PBE gives the (11-20) surface of rhombohedral NbSiC2 in R3m (6.4 Å thick film) a VBM depth below vacuum of 4.1 eV.
PBE0@PBE gives a nanosheet of molybdomenite (PbSeO3) (2-layer-thick film) a VBM depth below vacuum of 7.1 eV.
PBE gives the (100) surface of monoclinic GeSi2 in C2/m (H-terminated 11.8 Å slab) a VBM depth below vacuum of 4.6 eV.
PBEsol+D3 predicts that the (001) surface of rutile-type SiO2 (4.0 Å thick film) has a VBM depth below vacuum of 6.8 eV. In experiments on SiO2 (amorphous), the ionisation energy is 9.4 eV.